Computed values

At the PBEsol level, the (100) face of Au3In (Pmmn) (9.4 Å thick film) shows a density of electronic states g(E) within roughly 0.2 eV on either side of the Fermi level of 0.372 states/eV per atom.
According to PBEsol, the (11-20) surface of layered LiMoO2 (R-3m) (4.1 Å film) has a surface energy γ of 1.9 J m⁻².
In experiments on undoped InGaP2 (phase not stated), the band gap is 1.8 eV. At the PBEsol level, a neutral missing indium atom (v_In) in InGaP2 (P3m1) (36 atoms/cell) shows a calculated largest E_g near the Fermi energy of 0.553 eV and a calculated HOMO-LUMO gap of 0.000 eV.
According to r²SCAN+rVV10, a bismuth-on-sulfur substitution (Bi_S) (site 1 of 2) in Hg2SSe (P3m1) (1 out of 8) (remark: doubtful: the moment doesn't fit the electron count, so bands are partly filled on this k-mesh) has a total spin moment per cell of 0.667 μB and a largest local spin magnetic moment μ_spin of 0.121 μB.
At the mBJ level, a nitrogen-on-oxygen substitution (N_O) (site 3 of 3) in HfSn3O8 (C2/m) (1 out of 16) shows a total spin moment per cell of 1 μB and a largest local spin magnetic moment μ_spin of 0.636 μB.
According to PBE, neutral antisite lithium on the mercury sublattice (Li_Hg) in NaLiHg (P-6m2) (36 atoms/cell) has a mean outward NN displacement Δr around the defect of 0.037 Å and a max. displacement of host atoms of 0.721 Å.
According to PBE, a niobium-on-hafnium substitution (Nb_Hf) in monoclinic hafnium oxide (P21/c) (12.5% Nb substitution) has a length of lattice vector a of 5.132 Å, a unit-cell parameter b of 5.176 Å, a c-axis length of 5.331 Å, a ⟨d_NN⟩ (dopant site, 7-fold coordination) of 2.138 Å and a relative change in volume per atom of -0.440 %.
According to LDA (VWN), the (110) surface of FeCu (P4/mmm) (5.2 Å film) (remark: doubtful: it includes the strain energy of another functional's geometry) has a surface energy γ of 2.5 J m⁻².
According to r2SCAN, the (110) surface of MgCdSe2 (I-42d) (10.6 Å film) has an electron affinity of 3.8 eV.
According to PBE+D3(BJ), a neutral Mo vacancy in WMoS2Se2 (P-6m2) (24-atom cell) (remark: doubtful: the moment doesn't fit the electron count, so bands are partly filled on this k-mesh) has a total spin moment per cell of 1.811 μB and a largest local spin magnetic moment μ_spin of 0.253 μB.
According to PBEsol, a mercury-on-gallium substitution (Hg_Ga) in InCuGa2O4 (P-6m2) (1 out of 8) (remark: doubtful: the moment doesn't fit the electron count, so bands are partly filled on this k-mesh) has a total spin moment per cell of 0.676 μB and a largest local spin magnetic moment μ_spin of 0.090 μB.
At the PBEsol level, the (110) face of tantalum disilicide (TaSi2) (I4/mmm) (9.3 Å thick film) (remark: doubtful: it includes the strain energy of another functional's geometry) shows a surface energy γ of 2.4 J m⁻².
According to PBE+D3(BJ), a two-dimensional crystal of In2AlGaSe2Te2 (Pm) (2-layer slab) has a conduction-band effective mass of 0.18 mₑ.
According to PET-OMAD-S (machine-learned potential), the (100) face of WMoSi4 (Cmmm) (6.8 Å thick film) has a surface energy γ of 2.3 J m⁻².
At the SevenNet-0 (machine-learned potential) level, CeNiAs (P63/mmc) shows an elastic modulus C44 of 33.97 GPa, a Poisson's ratio (Voigt–Reuss–Hill average) of 0.381, a longitudinal wave speed c_L in a polycrystal of 4.222 km/s, a S-wave velocity of the polycrystalline material of 1.851 km/s and a θ_D from the mean sound velocity of 231.7 K.
At the r2SCAN level, the (110) surface of B2 CoAl (Pm-3m) (9.9 Å film) (remark: doubtful: it includes the strain energy of another functional's geometry) shows a surface energy γ of 2.4 J m⁻².